DFT results

formula & space group & system & functional & remark & surface energy per unit area [J/m2] \\
\hline
PbSnO3 & C2/m & (100) surface, 12.6 Å film & DFT (r2SCAN) & - & 0.39 \\
ThNiPb & F-43m & (110) surface, 11.6 Å thick film & HSEsol+SOC & doubtful: it includes the strain energy of another functional's geometry & 1.50 \\
WMo2Ge6 & Immm & (010) surface, 16.4 Å thick film & HSEsol & doubtful: it includes the strain energy of another functional's geometry & 2.02 \\
CoPt8 & I4/mmm & (110) surface, 11.7 Å thick film & CHGNet 0.3.0 (machine-learned potential) & - & 1.20 \\
HgZn4S3Se2 & Imm2 & (100) surface, 7.9 Å thick film & Stillinger-Weber (force field) & - & 0.96 \\
Mg3La4Y & P4/mmm & (110) surface, 8.2 Å thick film & hybrid DFT (HSE06) & doubtful: it includes the strain energy of another functional's geometry & 0.81 \\
Cs2AgAuTe2 & P-6m2 & (11-20) surface, 4.7 Å film & DFT (r2SCAN) & - & 0.17 \\
La4HfAs5 & I4 & (100) surface, 9.4 Å thick film & HISS & doubtful: it includes the strain energy of another functional's geometry & 0.96 \\
Ag3Cu & P63/mmc & (10-10) surface, 9.7 Å thick film & DFT (r2SCAN) & - & 0.99 \\
Pt3Pd2Zn4 & P-3m1 & (10-11) surface, 10.1 Å film & HISS & doubtful: it includes the strain energy of another functional's geometry & 1.57 \\
GaAl2P2Sb & Cm & (010) surface, 6.0 Å thick film & DFT (PBEsol) & - & 0.81 \\
KAgF5 & C2/m & (100) surface, 4.2 Å thick film & hybrid DFT (HSE06) & doubtful: it includes the strain energy of another functional's geometry & 0.06 \\